Within HSE12, tetragonal KTlCl4 in I41/a ((100)-plane biaxial strain: +4.5%) is found to have a calculated minimum direct energy gap of 4.216 eV.